Computed values

Crystal	System	Theory	Remark	Result
N(Si)2(Ga) dangling-bond defect near the interfaces of Si3N4 with the polar faces of GaN	1.1 Å into the amorphous Si3N4 from interface 1, the Ga face, (0001), of GaN against Si3N4, total charge 0, reaction: N• + H2 → N-H + H	r2SCAN + harmonic transition-state theory	one path at one site in one model; the released atom ends up bonded, not free; only H's modes are counted; no tunnelling; not checked against measurements	kinetic isotope effect on the forward rate, hydrogen over deuterium (at 125 °C) 1.3; kinetic isotope effect on the forward rate, hydrogen over deuterium (at 400 °C) 1.3
the reaction CH3NCH* → CH2NCH* + H* on Ni/Si-terminated NiSi(010) (axes b < a < c)	-	harmonic transition-state theory on rev-vdW-DF2	this method missed its lab check on barriers	log10 of the forward rate constant in s⁻¹ (200 °C) 5.6; log10 of the forward rate constant in s⁻¹ (300 °C) 6.8; log10 of the forward rate constant in s⁻¹ (400 °C) 7.6; log10 of the backward rate constant in s⁻¹ (300 °C, per site at unit coverages) 7.3
Al2O3 in non-crystalline form	one Kr atom, at one cell's bottleneck, centred 1.73 Å from the nearest atom of the undisturbed glass, closest contact Kr to O 2.57 Å	r2SCAN on r2SCAN+rVV10 geometries	not checked against measurements; a learned potential made the glass; bonds of the glass change; the gas only turns or shifts at the saddle; one of the path's saddles is unconfirmed, so the barrier may be too low; a lower path may be missing	barrier to permeation (highest point of the easiest path through the glass, relative to the free gas) 7.43 eV; barrier to diffusion (highest point of the easiest path through the glass, relative to the lowest site) 4.68 eV
F_O defect in amorphous InGaZnO4 with a low mass density of 4.75 g cm⁻³	at an O site originally bonded to Ga at 1.83 Å, In at 2.10 Å, In at 2.21 Å, Fermi level at the conduction band minimum, against ½F2 and ½O2	DD-PBE0	a learned potential made the glass; not checked against measurements; one site in one model	formation energy (charge +1) 0.08 eV